r2SCAN+D3(BJ) predicts that C$_{6}$Al$_{2}$Cl$_{10}$N$_{2}$S$_{4}$ (P$\bar{1}$) (uniaxially strained by +2% along [001]) has an energy relative to the unstrained cell of 0.236 meV/atom and a uniaxial stress, positive in tension of 0.170 GPa.
PET-MAD-S 1.6+D3(BJ) (machine-learned potential) predicts that RuIn3 (P42/mnm) (+1.5% biaxial strain in the (110) plane, other dimensions held) has an energy relative to the unstrained cell of 6.963 meV/atom and a mean in-plane stress, positive in tension of 3.269 GPa.
SG4 predicts that ordered FrZn$_{0.5}$Cd$_{0.5}$As (P$\bar{6}$m2) (+1.5% isotropic strain within the (0001) plane) has an energy relative to the unstrained cell of 3.989 meV/atom and a mean in-plane stress, positive in tension of 1.354 GPa.
PET-OMat-S (machine-learned potential) gives trigonal BaSi2 (P-3m1) (-0.75% biaxial strain in the (11-20) plane) an energy relative to the unstrained cell of 0.833 meV/atom and a mean in-plane stress, positive in tension of -0.679 GPa.